{"compound": "TiPtCoCu", "space_group": "P21/m", "method": "r2SCAN", "density [g/cm³]": 11.67, "mean distance to the nearest neighbour [Å]": 2.476, "lattice constant a [Å]": 4.748, "lattice constant b [Å]": 4.284, "lattice constant c [Å]": 5.115, "β of the conventional cell [°]": 90.24}
{"compound": "Al2TeS", "space_group": "P4/mmm", "method": "r2SCAN", "density [g/cm³]": 4.135, "mean distance to the nearest neighbour [Å]": 2.765, "mean distance from Te to its 6 nearest neighbours [Å]": 2.778, "mean distance from S to its 6 nearest neighbours [Å]": 2.778}
{"compound": "ScAsS4", "space_group": "P-1", "method": "HSE06+D3", "density [g/cm³]": 2.930, "mean distance to the nearest neighbour [Å]": 2.219, "lattice constant a [Å]": 6.391, "lattice constant b [Å]": 6.591, "lattice constant c [Å]": 6.824, "mean distance from As to its 4 nearest neighbours [Å]": 2.160}
{"compound": "Ba2SrTiAl2O9", "space_group": "P-3m1", "method": "r2SCAN", "density [g/cm³]": 5.638, "mean distance to the nearest neighbour [Å]": 2.104, "lattice constant a [Å]": 5.531, "lattice constant c [Å]": 6.761, "mean distance from Sr to its 12 nearest neighbours [Å]": 2.747, "mean distance from Ba to its 12 nearest neighbours [Å]": 2.772}
{"compound": "Mg2Zn2Sn3HgTe8", "space_group": "C2", "method": "PBEsol", "density [g/cm³]": 5.069, "mean distance to the nearest neighbour [Å]": 2.754, "lattice constant a [Å]": 9.204, "lattice constant b [Å]": 13.61, "lattice constant c [Å]": 9.192, "β of the conventional cell [°]": 90.01}
{"compound": "SrMgGa", "space_group": "Pnma", "method": "r2SCAN", "density [g/cm³]": 3.696, "mean distance to the nearest neighbour [Å]": 3.026, "lattice constant a [Å]": 7.972, "lattice constant b [Å]": 4.779, "lattice constant c [Å]": 8.568, "mean distance from Ga to its 9 nearest neighbours [Å]": 3.179}
{"compound": "Ca2TaNb3Ru6", "space_group": "I4mm", "method": "r2SCAN", "density [g/cm³]": 9.210, "mean distance to the nearest neighbour [Å]": 2.723, "lattice constant a [Å]": 4.502, "lattice constant c [Å]": 20.40, "mean distance from Nb to its 8 nearest neighbours [Å]": 2.704, "mean distance from Ta to its 8 nearest neighbours [Å]": 2.703}
{"compound": "LaYPt4Ni6", "space_group": "Immm", "method": "r2SCAN", "density [g/cm³]": 11.94, "mean distance to the nearest neighbour [Å]": 2.610, "lattice constant a [Å]": 5.114, "lattice constant b [Å]": 8.342, "lattice constant c [Å]": 8.871, "mean distance from Y to its 18 nearest neighbours [Å]": 3.178}
{"compound": "LuScMnFe3C4", "space_group": "C2", "method": "r2SCAN", "density [g/cm³]": 7.690, "mean distance to the nearest neighbour [Å]": 1.980, "lattice constant a [Å]": 6.015, "lattice constant b [Å]": 8.674, "lattice constant c [Å]": 5.009, "β of the conventional cell [°]": 125.9}
{"compound": "Mn4PdNi5", "space_group": "Pmmm", "method": "PBEsol", "density [g/cm³]": 8.664, "mean distance to the nearest neighbour [Å]": 2.461, "lattice constant a [Å]": 2.805, "lattice constant b [Å]": 3.055, "lattice constant c [Å]": 13.86, "mean distance from Mn to its 12 nearest neighbours [Å]": 2.579}
{"compound": "Cs2ThBr6", "space_group": "Fm-3m", "method": "HSE06", "density [g/cm³]": 4.275, "mean distance to the nearest neighbour [Å]": 3.106, "lattice constant a [Å]": 11.49, "mean distance from Br to its nearest neighbour [Å]": 2.833}
{"compound": "Hf2ZrS5Te", "space_group": "P1", "method": "HSE06+D3", "density [g/cm³]": 5.481, "mean distance to the nearest neighbour [Å]": 2.570, "lattice constant a [Å]": 6.373, "lattice constant b [Å]": 6.379, "lattice constant c [Å]": 7.319, "mean distance from Hf to its 6 nearest neighbours [Å]": 2.590}
{"compound": "HfTi3Se8", "space_group": "P-3m1", "method": "r²SCAN+D3(BJ)", "density [g/cm³]": 5.833, "mean distance to the nearest neighbour [Å]": 2.566, "lattice constant a [Å]": 7.188, "lattice constant c [Å]": 6.069, "mean distance from Hf to its 6 nearest neighbours [Å]": 2.630, "mean distance from Ti to its 6 nearest neighbours [Å]": 2.561}
{"compound": "KTaO3", "space_group": "Pm-3m", "observed": "density = 7.013 g/cm³ (perovskite type, X-ray cell volume), a = 3.99 Å (cubic perovskite)", "method": "PBEsol", "density [g/cm³]": 7.006, "mean distance to the nearest neighbour [Å]": 2.160, "lattice constant a [Å]": 3.990, "mean distance from K to its 6 nearest neighbours [Å]": 2.821}
{"compound": "Ta3NbCo8", "space_group": "Imm2", "method": "PBEsol", "density [g/cm³]": 12.55, "mean distance to the nearest neighbour [Å]": 2.471, "lattice constant a [Å]": 4.699, "lattice constant b [Å]": 15.32, "lattice constant c [Å]": 8.139, "mean distance from Ta to its 16 nearest neighbours [Å]": 2.783}
{"compound": "Ta2Ti3WMo10", "space_group": "Pmmm", "method": "r2SCAN", "density [g/cm³]": 10.78, "mean distance to the nearest neighbour [Å]": 2.732, "lattice constant a [Å]": 6.330, "lattice constant b [Å]": 6.331, "lattice constant c [Å]": 6.335, "mean distance from W to its 8 nearest neighbours [Å]": 2.723}